Calculated properties

strontium silver tungsten oxide SrAgW2O8 in P-1 by DFT-r2SCAN -> electron density-of-states effective mass 7.3 m0, effective conduction band density of states (300 K) 5e+20 cm^-3, energy separation to the next conduction band of the same spin 2.58 eV, effective mass (holes) 0.82 m0, hole DOS effective mass 2.0 m0, VB effective density of states at 300 K 7.3e+19 cm^-3
O4PRbSn in P21/m by DFT-r2SCAN -> electron density-of-states effective mass 3.6 m0, effective conduction band density of states (300 K) 1.7e+20 cm^-3, energy separation between the two lowest conduction bands 0.09 eV, effective mass (holes) 3.6 m0, hole DOS effective mass 6.8 m0, VB effective density of states at 300 K 4.5e+20 cm^-3
Rb3LaPu2O9 in P3m1 by DFT-r2SCAN -> electron density-of-states effective mass 22 m0, effective conduction band density of states (300 K) 2.5e+21 cm^-3, energy separation to the next conduction band of the same spin 0.00 eV, separation between the spin-up and spin-down conduction band minima 0.02 eV, effective mass (holes) 18 m0, hole DOS effective mass 11 m0
rubidium copper mercury fluoride Rb3CuHg2F9 in C2/m by DFT-r2SCAN -> electron density-of-states effective mass 1.3 m0, effective conduction band density of states (300 K) 3.9e+19 cm^-3, energy separation to the next conduction band of the same spin 0.23 eV, effective mass (holes) 1.7 m0, hole DOS effective mass 3.1 m0, VB effective density of states at 300 K 1.4e+20 cm^-3
lithium calcium osmium oxide Li3Ca2OsO6 in C2/m by DFT-r2SCAN -> electron density-of-states effective mass 14 m0, effective conduction band density of states (300 K) 1.3e+21 cm^-3, energy separation to the next conduction band of the same spin 0.00 eV, effective mass (holes) 14 m0, hole DOS effective mass 13 m0, VB effective density of states at 300 K 1.1e+21 cm^-3
BMg3N3 in P63/mmc by DFT-r2SCAN -> electron density-of-states effective mass 0.36 m0, effective conduction band density of states (300 K) 5.4e+18 cm^-3, energy separation between the two lowest conduction bands 0.33 eV, effective mass (holes) 3.2 m0, hole DOS effective mass 6.7 m0, VB effective density of states at 300 K 4.4e+20 cm^-3
lanthanum gadolinium oxide LaGdO3 in Pnma by DFT-r2SCAN -> electron density-of-states effective mass 10 m0, effective conduction band density of states (300 K) 8.2e+20 cm^-3, energy separation to the next conduction band of the same spin 0.00 eV, effective mass (holes) 3.7 m0, hole DOS effective mass 3.9 m0, VB effective density of states at 300 K 1.9e+20 cm^-3
BrCaCl2Li in P21/m by r2SCAN+rVV10 -> electron density-of-states effective mass 3.1 m0, effective conduction band density of states (300 K) 1.4e+20 cm^-3, energy separation between the two lowest conduction bands 0.00 eV, effective mass (holes) 3.8 m0, hole DOS effective mass 4.7 m0, VB effective density of states at 300 K 2.6e+20 cm^-3